DFT results

transition-state theory on optB88-vdW//r2SCAN+rVV10 run on bare ruthenium(0001), reaction Ru(EtCp)(dmpd) → C14H19Ru* + H* (by C-H scission; Ru(EtCp)(dmpd) = (2,4-dimethylpentadienyl)(ethylcyclopentadienyl)ruthenium) at a full inhibitor layer of trimethoxy(propyl)silane (bound by Si(nPr)(OMe)3 → SiC6H15O3* + ½ H2; 1.9 per nm²), 1.57 nm² cell, gas at 10 Pa (remark: not checked against measurements; an unconfirmed saddle; with estimated vibrations) finished: Arrhenius activation energy of the reaction from the adsorbed state (250 °C) = 1.77 eV, log10 of the rate constant of the reaction from the adsorbed state in s⁻¹ (250 °C) = -3.0, log10 of the reaction probability per collision (250 °C) = -14.2
transition-state theory on r2SCAN+rVV10 run on amorphous Si3N4 with surface densities of 4.3 NH2 and 4.3 NH per nm², reaction N-H* + Ru(EtCp)2 → N-Ru(EtCp)* + EtCpH (Ru(EtCp)2 = bis(ethylcyclopentadienyl)ruthenium) at a full inhibitor layer of butanoic acid (bound by nPrCOOH + NH2* → C4H7O2* + NH3; 4.3 per nm²), less one molecule per cell,, 1.16 nm² cell, gas at 10 Pa (remark: not checked against measurements; an unconfirmed saddle; its edge-sharing tetrahedra may be unusually reactive; one patch of a glass that a learned potential made; the slab has a lower form; with estimated vibrations) finished: Arrhenius activation energy of the reaction from the adsorbed state (250 °C) = 3.91 eV, log10 of the prefactor of the reaction from the adsorbed state in s⁻¹ (250 °C) = 12.9, log10 of the rate constant of the reaction from the adsorbed state in s⁻¹ (250 °C) = -24.7, log10 of the reverse rate constant in s⁻¹ (250 °C) = 2.5, log10 of the reaction probability per collision (250 °C) = -36.4
transition-state theory on optB88-vdW//r2SCAN+rVV10 run on non-crystalline Al2O3 with 7.2 surface OH groups per square nanometer, reaction O-H* + PH3 → O-PH2* + H2, 1.11 nm² cell, gas at 10 Pa (remark: r2SCAN+rVV10 missed its lab check on sticking probabilities; includes a surface proton's move; one patch of a glass that a learned potential made; other bonds change too; the slab has a lower form) finished: Arrhenius activation energy of the reaction from the adsorbed state (250 °C) = 2.25 eV, log10 of the rate constant of the reaction from the adsorbed state in s⁻¹ (250 °C) = -10.7
transition-state theory on HSE06-D3(BJ)//r2SCAN+rVV10 run on methylated amorphous SiO2 (a model of SiOCH), with 2.8 Si-CH3 and 1.4 OH per nm², reaction O-H* + Ta(NtBu)(NMe2)3 → O-Ta(NtBu)(NMe2)2* + HNMe2 (Ta(NtBu)(NMe2)3 = (tert-butylimido)tris(dimethylamido)tantalum) at a full inhibitor layer of (dimethylamino)trimethylsilane (bound by SiMe3(NMe2) + H* → SiC3H9* + C2H7N; 0.7 per nm²), 1.45 nm² cell, gas at 10 Pa (remark: not checked against measurements; one patch of a glass that a learned potential made; the slab may have a lower form; with estimated vibrations) finished: Arrhenius activation energy of the reaction from the adsorbed state (250 °C) = 0.63 eV, log10 of the rate constant of the reaction from the adsorbed state in s⁻¹ (250 °C) = 6.6, log10 of the reverse rate constant in s⁻¹ (250 °C) = 5.8, log10 of the reaction probability per collision (250 °C) = -3.8
transition-state theory on r2SCAN+rVV10 run on amorphous HfO2 with 6.7 OH per nm², reaction O-H* + HfCpCl3 → O-HfCl3* + CpH (HfCpCl3 = trichloro(cyclopentadienyl)hafnium), 1.19 nm² cell, gas at 10 Pa (remark: this method missed its lab check on sticking probabilities; one patch of a glass that a learned potential made) finished: Arrhenius activation energy of the reaction from the adsorbed state (250 °C) = 1.01 eV, log10 of the prefactor of the reaction from the adsorbed state in s⁻¹ (250 °C) = 13.4, log10 of the rate constant of the reaction from the adsorbed state in s⁻¹ (250 °C) = 3.7, log10 of the reverse rate constant in s⁻¹ (250 °C) = 8.8, log10 of the reaction probability per collision (250 °C) = 0.0